DFT results

| compound | case | functional | remark | C_Q(⁶⁷Zn) [MHz] |
|---|---|---|---|---|
| amorphous InGaZnO4 of low density (5.24 g/cm³) | Zn atom (bonded to 3 O at 1.86 to 1.97 Å), defect-free, quenched sample 8 | r²SCAN with semicore states | such values missed their lab check; a learned potential made the glass | 55.5 |